Computed values

We ran r2SCAN on a dilute Mo impurity in H-phase Ti2AlN (remark: it replaces Al; with a chemical potential of -0.78 eV for the replaced atom) and found that its heat of solution from its element is 0.43 eV.

When a dilute Cu impurity in Ti5Ge3 (No. 193) is calculated with r2SCAN (remark: it replaces Ge; with a chemical potential of -1.94 eV for the replaced atom), the heat of solution from its element is 0.07 eV.

We ran r2SCAN on a dilute Al solute in C54 TiSi2 (Fddd) (remark: it replaces Si; with a chemical potential of 0.0 eV for the replaced atom) and found that its heat of solution from its element is 0.38 eV.

We ran r2SCAN on a dilute Mg solute in Y7Rh3 (P63mc) (remark: it replaces Y; with a chemical potential of -0.11 eV for the replaced atom) and found that its heat of solution from its element is 0.06 eV.

We ran r2SCAN on a dilute Si solute in Ta (Im-3m) (remark: it replaces Ta) and found that its heat of solution from its element is -0.60 eV, its heat of solution at saturation is 1.33 eV, its change of volume is -5.2 Å³ per solute atom and its strongest binding with a neighbouring vacancy is 0.65 eV.

We ran r2SCAN on a dilute P impurity in LuPt2Si (No. 62) (remark: it replaces Si; with a chemical potential of -1.17 eV for the replaced atom) and found that its heat of solution from its element is -0.79 eV.

When a dilute Nb impurity in yttrium disilicide (YSi2) (No. 191) is calculated with r2SCAN (remark: it replaces Si; with a chemical potential of 0.0 eV for the replaced atom), the heat of solution from its element is 0.62 eV.

When a dilute Mg solute in rhombohedral Bi (R-3m) is calculated with r²SCAN+rVV10 (remark: it replaces Bi), the heat of solution from its element is 0.40 eV, the heat of solution at saturation is 0.91 eV and the change of volume is -12.9 Å³ per solute atom.